DFT (PBEsol) gives the (111) face of Ge (H-terminated 9.8 Å slab) a γ (relative to bulk and molecular H2) of 0.311 J/m2.

PET-OMat-S (machine-learned potential) predicts that the (001) face of Si (H-terminated 9.6 Å slab) has a γ (relative to bulk and molecular H2) of 0.384 J/m2.

DFT (PBE) predicts that the (100) face of SiSn in Imm2 (H-terminated 8.4 Å slab) (remark: doubtful: it includes the strain energy of another functional's geometry) has a γ (relative to bulk and molecular H2) of 0.188 J/m2.

PET-MAD-S 1.6+D3(BJ) (machine-learned potential) predicts that the (110) face of β-SiC (H-terminated 7.7 Å slab) has a γ (relative to bulk and molecular H2) of 0.269 J/m2.